When Ga4In2O9 [P-3c1, No. 165] is calculated with r2SCAN+rVV10, the modulus of rigidity (G) is 86 GPa and the Young modulus is 227 GPa.
We ran r2SCAN on ScNbO4 [Cmcm] and found that its modulus of rigidity (G) is 89 GPa and its Young modulus is 227 GPa.
We ran PBEsol on Sc2O [I41/amd] and found that its modulus of rigidity (G) is 69 GPa and its Young modulus is 174 GPa.
We ran r2SCAN on Tm3Sb5O12 [I-43m, No. 217] and found that its modulus of rigidity (G) is 49 GPa and its Young modulus is 122 GPa.
When Rh3Y7 [P63mc, No. 186] is calculated with r2SCAN, the modulus of rigidity (G) is 23 GPa and the Young modulus is 60 GPa.
We ran r2SCAN on Ag3Al4 [R-3m] and found that its modulus of rigidity (G) is 40 GPa and its Young modulus is 105 GPa.
When Cs2MgInBr6 [Fm-3m] is calculated with r2SCAN+rVV10, the modulus of rigidity (G) is 15 GPa and the Young modulus is 39 GPa.
We ran r2SCAN on ScBC [P63/mmc] and found that its modulus of rigidity (G) is 225 GPa and its Young modulus is 510 GPa.
We ran r2SCAN+U+rVV10 on CrScCl6 [P-31c, No. 163] and found that its modulus of rigidity (G) is 11 GPa and its Young modulus is 27 GPa.
We ran r2SCAN on hafnium nitride [P63/mmc, No. 194] and found that its modulus of rigidity (G) is 190 GPa and its Young modulus is 463 GPa. Experiment gives HfN (Fm-3m) a Young's modulus of 420 GPa (ceramic, 298 K, stoichiometric, porosity unknown). Experiment gives HfN (rock salt, Fm-3m) a shear modulus of 174 GPa.
When ThCr2Si2-type Ni2KSe2 [I4/mmm, No. 139] is calculated with r2SCAN, the modulus of rigidity (G) is 25 GPa and the Young modulus is 64 GPa.
We ran r2SCAN on KV3O7 [C2/m] and found that its modulus of rigidity (G) is 42 GPa and its Young modulus is 105 GPa.
When Cd5Ag6Sr3 [Immm, No. 71] is calculated with r2SCAN, the modulus of rigidity (G) is 19 GPa and the Young modulus is 51 GPa.
We ran r2SCAN on USc2O6 [P42/mnm, No. 136] and found that its modulus of rigidity (G) is 72 GPa and its Young modulus is 190 GPa.
We ran r2SCAN+rVV10 on Be2PtRu [Fm-3m, No. 225] and found that its modulus of rigidity (G) is 119 GPa and its Young modulus is 306 GPa.
When ZnAg2SiS4 [I-42m, No. 121] is calculated with r2SCAN, the modulus of rigidity (G) is 22 GPa and the Young modulus is 59 GPa.
When RuTa8 [I4/mmm, No. 139] is calculated with r2SCAN+rVV10, the modulus of rigidity (G) is 66 GPa and the Young modulus is 181 GPa.
We ran r2SCAN on ZrSc4N4 [C2/m, No. 12] and found that its modulus of rigidity (G) is 134 GPa and its Young modulus is 320 GPa.
When Zr4AlSe8 [F-43m, No. 216] is calculated with r2SCAN, the modulus of rigidity (G) is 27 GPa and the Young modulus is 71 GPa.
We ran r2SCAN on silicon diselenide [I-42d, No. 122] and found that its modulus of rigidity (G) is 17 GPa and its Young modulus is 42 GPa.
When ErCoRu [Imma] is calculated with r2SCAN, the modulus of rigidity (G) is 43 GPa and the Young modulus is 116 GPa.
We ran r2SCAN on Gd4SiS3 [R-3m, No. 166] and found that its modulus of rigidity (G) is 51 GPa and its Young modulus is 126 GPa.
When IrRu2 [Cmcm, No. 63] is calculated with r2SCAN, the modulus of rigidity (G) is 196 GPa and the Young modulus is 496 GPa.
We ran r2SCAN+rVV10 on antiperovskite La3AlN [Pm-3m] and found that its modulus of rigidity (G) is 46 GPa and its Young modulus is 114 GPa.
We ran r2SCAN+U on KBaCoF6 [F-43m] and found that its modulus of rigidity (G) is 24 GPa and its Young modulus is 62 GPa.
We ran PBEsol on HfY2N2 [R-3m, No. 166] and found that its modulus of rigidity (G) is 37 GPa and its Young modulus is 101 GPa.
We ran r2SCAN on Rh4YGe2 [Pnma, No. 62] and found that its modulus of rigidity (G) is 65 GPa and its Young modulus is 174 GPa.
We ran r2SCAN on C15 NaPt2 [Fd-3m] and found that its modulus of rigidity (G) is 73 GPa and its Young modulus is 187 GPa.
We ran r2SCAN on OsFeSi2 [P21, No. 4] and found that its modulus of rigidity (G) is 111 GPa and its Young modulus is 286 GPa.
When BeHg2Te3 [Cmc21, No. 36] is calculated with r2SCAN, the modulus of rigidity (G) is 20 GPa and the Young modulus is 52 GPa.
When In2PdBa3 [C2/c, No. 15] is calculated with r2SCAN, the modulus of rigidity (G) is 9 GPa and the Young modulus is 24 GPa.
We ran r2SCAN on Ir3ScB [Pm-3m, No. 221] and found that its modulus of rigidity (G) is 131 GPa and its Young modulus is 337 GPa.